Computed values

SnSi₆CGe₆ (Cm, no. 8), As_Ge center (site 6 of 6), 1 in 18; DFT (r2SCAN); cell length a 16.62 Å; lattice parameter b 3.881 Å; c 9.444 Å; mean dopant–neighbour distance over the 4 closest atoms 2.506 Å; volume change per atom -0.040 %
Cu₂HgSnS₂Te₂ (C2, no. 5); DFT (r2SCAN); cell length a 12.99 Å; lattice parameter b 5.903 Å; c 5.924 Å
tantalum vanadium nitride Ta₂V₂N₃ (Fmmm, no. 69); DFT (r2SCAN); cell length a 5.974 Å; lattice parameter b 5.985 Å; c 8.429 Å; crystallographic density Dx 11.15 g/cc; mean nearest-neighbour (NN) spacing 2.111 Å; mean separation ⟨d⟩ between vanadium and its 4 closest neighbors 2.118 Å
CsBr, (10-10) film, about 13 Å thick; DFT-PBEsol; cell length a 4.946 Å; lattice parameter b 8.688 Å; mean nearest-neighbour (NN) spacing 3.502 Å; vertical distance between the top and bottom atoms 10.75 Å